First-principles data

In experiments on NaN3 (R-3m), a = 3.63, c = 15.2 Å (NaHF2 type, hexagonal axes) and the density is 1.853 g/cm³ (hexagonal). With r2SCAN meta-GGA, we obtain for rhombohedral sodium azide (starting from the R-3m structure) an a of 3.587 Å, a c-axis length of 15.27 Å, a D_calc of 1.903 g/cm^3, an average nearest-neighbor distance ⟨d_NN⟩ of 1.505 Å and a minimum nearest-neighbour distance for Na of 2.481 Å.
Calculations on BeHgS2 [R3m] (+1.2% [0001] uniaxial strain) with DFT (PBEsol) yield an a of 3.709 Å, a c-axis length of 19.41 Å, a D_calc of 5.899 g/cm^3, an average nearest-neighbor distance ⟨d_NN⟩ of 2.197 Å, a shortest Be–neighbor distance in the first coordination shell of 2.048 Å and a maximum distance from Be to its first-shell neighbors of 2.231 Å.
As measured, TlBiS2 (R-3m) has a = 4.15 Å (rhombohedral). Calculations on thallium bismuth sulfide [R-3m] with DFT (PBEsol) yield an a of 4.084 Å, a c-axis length of 21.71 Å, a D_calc of 7.584 g/cm^3 and an average nearest-neighbor distance ⟨d_NN⟩ of 2.904 Å.
In the lab, YS (Fm-3m) shows a = 5.496 Å (cubic) and a density of 4.92 g/cm³ (cubic). With DFT (PBEsol), we obtain for NaCl-type yttrium monosulfide an a of 5.456 Å, a D_calc of 4.947 g/cm^3, an average nearest-neighbor distance ⟨d_NN⟩ of 2.728 Å and a S–neighbour distance averaged over the 6 closest atoms of 2.728 Å.